Calculated properties

Within r2SCAN+rVV10, antipolar orthorhombic (Pbca) Hf0.5Zr0.5O2 with Sc on 12.5% of the cation sites and W on 6.25% of the cation sites (stress-free, one quasi-random Hf13Zr13Sc4W2O64 cell) is found to have an ECN of W of 6.4, a mean bond length of tungsten atoms of 1.971 Å, an ECN of O of 3.3 and a mean bond length of oxygen atoms of 2.119 Å.

A gain peak (mostly the antisymmetric deformation of CH3 bonded to N) in the infrared difference spectrum (after less before, reacting groups only, field normal to the surface, 20 cm-1 line width) of the step HfCp(NMe2)3 → Hf(C5H5)(NMe2)2* + NMe2* on p(2×2) buckled-dimer reconstruction of clean Si(100) (in-plane cell area of 1.2 nm²) was studied in r2SCAN+rVV10 (remark: not checked against measurements; the product may have lower forms), where its ΔIIR gained per cell (equal-height single line) equals 5.5 km/mol.

Within PBEsol on r2SCAN geometries, Ru diffusion by exchange with a vacancy in NiAl intermetallic (Pm-3m) (starting from Ru_Al + V_Al, lowest-energy pair with Ru moved to the Ni site) (remark: the same calculation in r2SCAN missed its lab check; a lower, disordered structure isn't counted; an upper bound) is found to have an extrinsic diffusion activation energy (fixed vacancy concentration) of 1.86 eV.

Within r2SCAN + T-matrix and Boltzmann transport, As on the N site in β-N4Si3 (6h N site, charge -2, As relaxed off-centre, no free-carrier scattering, 1×10²⁰ cm⁻³, direction-averaged) (remark: this method missed its lab check on dopants that give free carriers; the defect's scattering is probably a little low; may not be converged in the phonon mesh; this method makes the pure crystal's conductivity far too high; a defect's relative effect may be much too large) is found to have a decrease in the lattice contribution to the thermal conductivity at room temperature of 70 %.

The band of the C-H stretch of CH3 bonded to N (the 5th highest in wavenumber of 6 such; one mode per cell) at the reacting site after the step Hf(NMe2)4 → Hf(NMe2)3* + NMe2* on uncovered AlN(10-10) (in-plane cell area of 0.9 nm²) was studied in r2SCAN+rVV10 (remark: not checked against measurements; the product may have lower forms), where its IR intensity per cell with the field normal to the surface equals 0.8 km/mol.

A defect pair of a Cu interstitial defect and S on the O site in alpha-quartz O2Si (charge 0, spin 1/2, about C1 symmetry, nucleus: S with 2 Si at 2.04 to 2.42 Å and 1 Cu at 2.22 Å, part of the defect, 2.22 Å from the atom with the most spin) was studied in PBEsol on HSE06 geometries (remark: this charge is never the stable one), where its ³³S nuclear quadrupole coupling constant equals 14.8 MHz and its ∫(ρ↑ − ρ↓) dV over the atom's Voronoi cell equals 0.225 electrons.

aqueous In-P scission with OH⁻ as the etching species (In(OH)2(H2O)-PH2 cluster for InP) (3 extra explicit H2O, [etchant] = 1 M, hydrolysis pathway) was studied in PBE0-D3(BJ)/SMD//B3LYP-D4 (remark: this method missed its lab check; the change with temperature is unreliable; the metal has fewer neighbors than in many solids, so may react far more easily than its film; the metal may hold too few waters; ωB97M-V's barriers on metals are below measured ones), where its log₁₀(k_TST/s⁻¹) per bond (80 °C, [etchant] = 1 M) equals -3.6.

Within r2SCAN-D4/SMD//B3LYP-D4, aqueous-phase scission of the tin–oxygen bond in Sn(OH)3-OSn(OH)3 (a molecular model for SnO2) by H3PO4 (with 4 extra explicit water molecules and 1 M etchant, route where the new group first attaches to the metal) (remark: this method missed its lab check; the change with temperature is unreliable; rough, as its top isn't a saddle; the metal has fewer neighbors than in many solids, so may react far more easily than its film; the metal may hold too few waters; ωB97M-V's barriers on metals are below measured ones; forms with a further bridge, which can be much lower, were left out) is found to have a log₁₀(k_TST/s⁻¹) per bond (80 °C, [etchant] = 1 M) of 6.4 and a log₁₀(k_TST/s⁻¹) per bond (160 °C, [etchant] = 1 M) of 7.8.

Within DFT (PBEsol), amorphous Co50Mo50 (melt-quenched, begun with parallel moments) (remark: a learned potential made the glass) is found to have a density of states at the Fermi level of 1.1 states/(eV atom).

O-deficient orthorhombic Pca2_1 HfO2 with uncompensated vacancies on 1.56% of the O sites ((001) film, 0% biaxial strain, Hf32O63 supercell, uniform polarization reversal via the tetragonal phase) was studied in r2SCAN+rVV10, where its volume per cation at the transition state equals 33.14 Å^3 and its theoretical band-gap energy (at the transition state) equals 2.00 eV.

A Ga atom (bonded to 4 O; 2.86 Å from the defect) at an O vacancy (charge 0; the missing O was bonded to 3 In and 1 Ga; nearest metals In at 1.9 Å, In at 2.1 Å, In at 2.3 Å, Ga at 2.9 Å and Zn at 3.3 Å) in non-crystalline In–Ga–Zn oxide with [In]:[Ga]:[Zn] = 3:1:2 was studied in r2SCAN meta-GGA (remark: not checked against measurements; a learned potential made the glass; with the core hole its sign may differ), where its initial-state ΔBE(Ga 1s) vs. the Ga mean in the defect-free film equals 0.11 eV and its Ga 1s binding energy shift without final-state effects, relative to the same atom in the absence of the defect equals 0.06 eV.

an unsaturated bond on a Si atom bonded to three other Si atoms, close to the interface of HfO2 on Si(001) (0.7 Å into the Si from interface 2, the lower (001) face of Si against HfO2, total charge 0, reaction: Si• + H2S → Si-SH + H) was studied in r2SCAN meta-GGA (remark: one path at one site in one model; the released atom ends up bonded, not free; the reactants have a lower arrangement; not checked against measurements), where its ΔE = E_final − E_initial equals -0.78 eV.